DFT results

At the DFT-PBEsol level, HfTiO₄ (hafnium titanate) (P2₁/c) (-1% axial strain in the [100] direction) shows a longest distance from O to its first shell of neighbours of 2.090 Å and a mean transverse strain of 0.339 %.
According to DFT (LDA), nitrate of potash phase IV has a longest distance from O to its first shell of neighbours of 1.253 Å.
At the DFT (r2SCAN) level, TiZrPbSnO₆ (Imm2) ((001) in-plane biaxial strain of -2.4%) shows a longest distance from O to its first shell of neighbours of 2.084 Å and a strain normal to the (001) plane of 7.074 %.
According to DFT (r2SCAN), CaCO₃ (calcium carbonate) (Pnma) ((001) in-plane biaxial strain of +1.6%) has a longest distance from O to its first shell of neighbours of 1.297 Å and a strain normal to the (001) plane of -2.523 %.
At the DFT-PBEsol level, Zn₃MgO₄ (Pmm2) ((001) in-plane biaxial strain of -2%) shows a longest distance from O to its first shell of neighbours of 1.976 Å and a strain normal to the (001) plane of 3.006 %.
According to DFT (r2SCAN), TaVO5 (Cmcm) has a longest distance from O to its first shell of neighbours of 1.954 Å.
According to DFT-PBE, Zr₃HfO₈ (Pmm2) has a longest distance from O to its first shell of neighbours of 2.078 Å.
At the DFT-PBEsol level, LiFeP2O7 (P21) (+3% biaxial strain in the (001) plane) shows a longest distance from O to its first shell of neighbours of 1.616 Å and a strain normal to the (001) plane of -1.808 %.
At the DFT (r2SCAN) level, W2MoO9 (Cmmm) (-2.25% biaxial strain in the (001) plane) shows a longest distance from O to its first shell of neighbours of 1.907 Å and a strain normal to the (001) plane of 0.283 %.
According to DFT-PBE, SnHfSrPbO₆ (Pmmm) (under an applied pressure of 3 GPa) has a longest distance from O to its first shell of neighbours of 2.065 Å and a change in volume of -1.855 %.
According to PBE+D3(BJ), Sn₅CdO₆ (Pmm2) ((001) in-plane biaxial strain of -4.5%) has a longest distance from O to its first shell of neighbours of 2.642 Å and a strain normal to the (001) plane of 2.191 %.
At the DFT-PBE level, orthorhombic perovskite potassium metaniobate shows a longest distance from O to its first shell of neighbours of 2.006 Å.
At the DFT-PBEsol level, SiCO₄ (P2₁) ((001) in-plane biaxial strain of -1.2%) shows a longest distance from O to its first shell of neighbours of 1.636 Å and a strain normal to the (001) plane of 0.631 %.
At the DFT (r2SCAN) level, Ti₂ZrBa₃O₉ (Pmm2) (+2% axial strain in the [001] direction) shows a longest distance from O to its first shell of neighbours of 2.157 Å and a mean transverse strain of -0.417 %.
According to DFT-PBEsol, HfZr2TiO8 (Pm) (+0.5% uniaxial strain along [001]) has a longest distance from O to its first shell of neighbours of 2.168 Å and a mean transverse strain of -0.211 %.
According to DFT-PBEsol, ZnCdGeO₄ (Imma) has a longest distance from O to its first shell of neighbours of 2.206 Å.
At the DFT-PBE level, WTiO4 (Cmmm) (+1.2% uniaxial strain along [001]) shows a longest distance from O to its first shell of neighbours of 2.038 Å and a mean transverse strain of -0.368 %.
At the DFT-PBEsol level, oxyvanite (trivanadium pentoxide) ((001) in-plane biaxial strain of -1%) shows a longest distance from O to its first shell of neighbours of 2.095 Å and a strain normal to the (001) plane of 0.934 %.
At the PBE+D3(BJ) level, CrO₃ (chromic anhydride) (Ama2) ((001) in-plane biaxial strain of -2.4%) shows a longest distance from O to its first shell of neighbours of 1.749 Å and a strain normal to the (001) plane of 1.857 %.
According to DFT-PBEsol, Hf2TaGeO8 (Pmm2) has a longest distance from O to its first shell of neighbours of 2.646 Å.
According to DFT-PBEsol, MoWO₆ (P2₁) (shear strain of +3.38% between the [100] and [010] directions) (remark: doubtful) has a longest distance from O to its first shell of neighbours of 1.913 Å.
According to DFT-PBE, TiZr₂Pb₃O₉ (Amm2) (under an applied pressure of 4 GPa) has a longest distance from O to its first shell of neighbours of 2.145 Å and a change in volume of -3.279 %.
At the DFT (LDA) level, Ta₂O₅ (ditantalum pentoxide) (Pmm2) (under an applied pressure of 10 GPa) shows a longest distance from O to its first shell of neighbours of 2.114 Å and a change in volume of -4.056 %.
At the DFT-PBEsol level, ZnIn₂O₄ (zinc indate) (Pnma) (-1.2% axial strain in the [100] direction) shows a longest distance from O to its first shell of neighbours of 2.253 Å and a mean transverse strain of 0.530 %.